Computed values

the first transition state in the aqueous cleavage of the Ge-O bond of Ge(OH)3-OGe(OH)3 (a cluster model of GeO2) by oxalic acid, 3 further explicit waters, etchant at 1 mol/L, associative path; at this point: Ge-O forms by ωB97M-V/SMD//B3LYP-D4 => Ge-O WBO (bond to leaving group) 0.72, charge of the central Ge in Knizia's intrinsic atomic orbital scheme 1.75 e, IAO charge on the leaving O -0.93 e, Ge-O WBO (bond being formed) 0.16